Computed values

[optB88-vdW//rev-vdW-DF2] CH₃CH₂I(a) → CH₂CH₂I(a) + H(a) on Rh(111) precovered with 1.3 hexafluoroacetylacetonato ligands/nm², 1.57 nm² cell, hfac: hexafluoroacetylacetonate (remark: the same calculation in rev-vdW-DF2 missed its lab check on clean surfaces' barriers; further bonds break past the saddle): activation energy (Ea) relative to the adsorbed reactant state = 0.90 eV
[RPBE//rev-vdW-DF2] reaction Ru(cymene)(tmm)* → Ru(cyclo[C(CH(CH3)2)CHCHC(CH2)CHCH])(tmm)* + H* on Ru(0001) precovered with 5.0 O per nm², 1.59 nm² cell, cymene: p-cymene, tmm: trimethylenemethane (remark: the reactant is unbound in this method, so this means little): activation energy (Ea) relative to the adsorbed reactant state = 0.62 eV
[optB88-vdW//rev-vdW-DF2] reaction Ru(chd)(CO)3* → Ru(chd)(CO)2* + CO* on Al-terminated RuAl(100) precovered with 22.3 Ru per nm², 1.61 nm² cell, chd: 1,3-cyclohexadiene (remark: the same calculation in rev-vdW-DF2 missed its lab check on clean surfaces' barriers; the surface itself rearranges; the layer rearranges into a higher form than its reference, and a lower one may exist; an adsorbate's ring lies on the surface, and has nearly left its metal; it may split as it lands; the barrier may be too high, as the path starts above the reactants' lowest state; the search may have missed a lower arrangement of the layer): activation energy (Ea) relative to the adsorbed reactant state = 0.40 eV
[RPBE//rev-vdW-DF2] the reaction HCHO* → HCO* + H* on Ir(111) precovered with 2.9 PF3 per nm², 1.03 nm² cell (remark: the saddle is mainly another motion than the bond's breaking): activation energy (Ea) relative to the adsorbed reactant state = 0.13 eV, reverse activation energy relative to the separately adsorbed products = 0.74 eV